Simulation summary

We ran r2SCAN+rVV10 on Pb2Se3 (R-3m) and found that its density is 7.897 g/cm^3, its mean nearest-neighbour distance is 2.896 Å, its lattice constant a is 4.165 Å, its c-axis lattice parameter is 27.35 Å and its avg. NN distance at the Pb site (6 neighbors) is 2.956 Å.
We ran DFT (r2SCAN) on Fe2In3 (#164) and found that its density is 7.879 g/cm^3, its mean nearest-neighbour distance is 2.601 Å, its lattice constant a is 4.536 Å, its c-axis lattice parameter is 5.395 Å and its mean first-shell distance ⟨R⟩ for the In site is 2.947 Å.
We ran hybrid DFT (HSE06) on CaFeO4 (#88) and found that its density is 3.568 g/cm^3, its mean nearest-neighbour distance is 1.765 Å, its lattice constant a is 5.003 Å, its c-axis lattice parameter is 11.90 Å and its avg. NN distance at the Fe site (4 neighbors) is 1.627 Å.
We ran DFT (r2SCAN) on ordered CuAl0.5Ga0.5Te2 (#82) and found that its density is 5.568 g/cm^3, its mean nearest-neighbour distance is 2.593 Å, its lattice constant a is 6.038 Å, its c-axis lattice parameter is 12.01 Å, its mean bond length at the Al site for 4-fold coordination is 2.641 Å and its mean bond length at the Ga site for 4-fold coordination is 2.649 Å.
We ran DFT-PBEsol on Ca2WO5 (#15) and found that its density is 5.494 g/cm^3, its mean nearest-neighbour distance is 1.997 Å, its lattice constant a is 10.98 Å, its b-axis lattice constant is 5.375 Å, its c-axis lattice parameter is 7.501 Å and its interaxial angle β in the conventional cell is 110.0 degrees.
We ran DFT-PBEsol on BaV2O6 (C2/m) and found that its density is 3.464 g/cm^3, its mean nearest-neighbour distance is 1.817 Å, its lattice constant a is 11.72 Å, its b-axis lattice constant is 3.731 Å, its c-axis lattice parameter is 7.466 Å and its interaxial angle β in the conventional cell is 100.1 degrees.
When ordered In0.8Ga0.2As (#82) is calculated with DFT (r2SCAN), the density is 5.508 g/cm^3, the mean nearest-neighbour distance is 2.552 Å, the lattice constant a is 9.512 Å, the c-axis lattice parameter is 6.022 Å and the avg. NN distance at the As site (4 neighbors) is 2.608 Å.
When ordered In0.5Ga2.5N2As (#1) is calculated with DFT (r2SCAN), the density is 6.096 g/cm^3, the mean nearest-neighbour distance is 2.056 Å, the lattice constant a is 6.030 Å, the b-axis lattice constant is 6.068 Å, the c-axis lattice parameter is 6.073 Å and the mean bond length at the In site for 2-fold coordination is 2.181 Å.
We ran DFT (r2SCAN) on Pt4Sb (#87) and found that its density is 18.23 g/cm^3, its mean nearest-neighbour distance is 2.690 Å, its lattice constant a is 6.184 Å, its c-axis lattice parameter is 4.299 Å and its avg. NN distance at the Sb site (12 neighbors) is 2.864 Å.
We ran DFT (r2SCAN) on Ti4Zr (I4/m) and found that its density is 5.078 g/cm^3, its mean nearest-neighbour distance is 2.863 Å, its lattice constant a is 6.643 Å, its c-axis lattice parameter is 4.189 Å and its avg. NN distance at the Ti site (12 neighbors) is 2.963 Å.
When Tl2CuSbS4 (I-42m) is calculated with DFT (r2SCAN), the density is 5.401 g/cm^3, the mean nearest-neighbour distance is 2.518 Å, the lattice constant a is 5.436 Å, the c-axis lattice parameter is 15.03 Å and the avg. NN distance at the Tl site (4 neighbors) is 3.080 Å.
When B3Al2P2Sb3 (#160) is calculated with DFT (r2SCAN), the density is 4.450 g/cm^3, the mean nearest-neighbour distance is 2.237 Å, the lattice constant a is 3.772 Å, the c-axis lattice parameter is 46.68 Å and the avg. NN distance at the B site (4 neighbors) is 2.273 Å.
When BaAl2AuZn (#107) is calculated with DFT (r2SCAN), the density is 6.657 g/cm^3, the mean nearest-neighbour distance is 2.787 Å, the lattice constant a is 4.413 Å, the c-axis lattice parameter is 11.62 Å and the avg. NN distance at the Al site (8 neighbors) is 2.878 Å.
We ran DFT (r2SCAN) on Mg2AuGa3 (#25) and found that its density is 6.862 g/cm^3, its mean nearest-neighbour distance is 2.638 Å, its lattice constant a is 3.346 Å, its b-axis lattice constant is 4.375 Å, its c-axis lattice parameter is 7.519 Å and its avg. NN distance at the Au site (11 neighbors) is 2.910 Å.
We ran DFT (r2SCAN) on Zn2AgInTe4 (#121) and found that its density is 5.742 g/cm^3, its mean nearest-neighbour distance is 2.698 Å, its lattice constant a is 6.294 Å, its c-axis lattice parameter is 12.61 Å and its avg. NN distance at the Zn site (4 neighbors) is 2.668 Å.
When ordered Mg1.5Zn0.5Cu (#65) is calculated with DFT (r2SCAN), the density is 4.643 g/cm^3, the mean nearest-neighbour distance is 2.713 Å, the lattice constant a is 4.486 Å, the b-axis lattice constant is 13.46 Å, the c-axis lattice parameter is 3.144 Å and the avg. NN distance at the Cu site (14 neighbors) is 2.917 Å.